Calculated properties

formula	symmetry	functional	remark	result
molybdenum tetraboride	#194	DFT-LDA	-	volume 8.0 Å3/atom
MgPd2Ga	#63	PET-OMat-S (machine-learned potential)	without LO-TO splitting	ω_max(Γ) 289 cm^-1